| Crystal | Symmetry | Case | Method | PBEsol equilibrium volume [Å^3/atom] | PBEsol formation enthalpy ΔH<sub>f</sub> at 0 K [eV per atom] |
|---|---|---|---|---|---|
| Mg<sub>2</sub>HfN<sub>2</sub> | P-3m1 | compare: mixture | DFT (PBEsol) | 13.28 | -1.160 |
| Hf<sub>3</sub>SiC<sub>2</sub> | P6<sub>3</sub>/mmc | compare: mixture | DFT (PBEsol) | 14.23 | -0.926 |